Computed values

crystal	space group	case	method	remark	result
Pb2SSe	R-3m	-	PBEsol	-	theoretical gap between filled and empty levels 0.155 eV
In2PAs	P-4m2	Pb-for-In substitution (Pb(In)) (next to 4 P), 12.5% Pb substitution	PBE	-	theoretical gap between filled and empty levels 0.000 eV
Sn2GeSe6	C2/m	-	PBE+D3(BJ)	-	theoretical gap between filled and empty levels 0.148 eV
InGaSeTe	P3m1	neutral Te vacancy (next to 3 Ga), 32-atom cell	PBE+D3(BJ)	-	theoretical gap between filled and empty levels 0.105 eV
zincblende indium antimonide	F-43m	Pb-for-In substitution (Pb(In)), 1 of 16 replaced	PBEsol+D3	-	theoretical gap between filled and empty levels 0.000 eV
Ge3Si	R-3m	neutral Si-on-Ge antisite defect (Si(Ge)) (site 1 of 3), 72 atoms per supercell	LDA	-	theoretical gap between filled and empty levels 0.175 eV
MoWS2Se2	P3m1	neutral vacancy on the Mo sublattice (V(Mo)), 24 atoms per supercell	HSE06	doubtful: the moment doesn't fit the electron count, so bands are partly filled on this k-mesh	theoretical gap between filled and empty levels 0.000 eV; net spin moment of the cell 1.484 μB; largest spin moment on one atom 0.256 μB
GeSc2Te4	I-4m2	In-for-Ge substitution (In(Ge)), 1 of 5 replaced	PBE	-	theoretical gap between filled and empty levels 0.000 eV
Ru4GeSi3	R3	-	PBE	-	theoretical gap between filled and empty levels 0.172 eV
InGaSe2	P-3m1	neutral H interstitial, 32-atom cell	HSE03	-	theoretical gap between filled and empty levels 0.000 eV
MoWSe3Te	P3m1	Sb-for-Te substitution (Sb(Te)), 1 of 4 replaced	HSEsol	-	theoretical gap between filled and empty levels 0.000 eV
MoSTe	P-3m1	neutral Te vacancy, under -0.8% of biaxial strain in the (0001) plane (on the ordered crystal's own axes), 24-atom cell	B3LYP	-	theoretical gap between filled and empty levels 0.000 eV
Sb4Te5Se	Pm	P-for-Te substitution (P(Te)) (site 5 of 5), 20% P substitution	PBE+D3(BJ)	-	theoretical gap between filled and empty levels 0.000 eV
AlCo4CuSe8	F-43m	As-for-Se substitution (As(Se)) (next to 3 Co and 1 Cu), 12.5% As substitution	LDA	-	theoretical gap between filled and empty levels 0.000 eV
CaB6 (calcium hexaboride)	Pm-3m	-	r2SCAN+D3(BJ)	-	theoretical gap between filled and empty levels 0.000 eV
Sn4PbSe5	I4/mmm	As-for-Se substitution (As(Se)) (next to 4 Pb and 2 Sn), 20% As substitution	HSE06	-	theoretical gap between filled and empty levels 0.000 eV